According to r²SCAN+rVV10, CoMn4Ti5 (P4/mmm, no. 123) (remark: doubtful: it includes the strain energy of another functional's geometry) has a heat of formation of -0.2 eV per atom.
According to DFT (LDA), BaI6InSrTl (R3, no. 146) has a heat of formation of -1.5 eV per atom.
At the r²SCAN+SOC level, a (100)-oriented surface of Os2Si2Y (I4/mmm, no. 139) (8.2 Å thick) (remark: doubtful: it includes the strain energy of another functional's geometry) shows an E_surf of 2.6 J/m².
According to DFT (r2SCAN), a neutral C vacancy in CCrFe2Ga (P4/mmm, no. 123) (30-atom simulation cell) has a mean outward displacement of first-shell atoms from the defect site of -0.084 Å and a max. displacement of host atoms of 0.132 Å.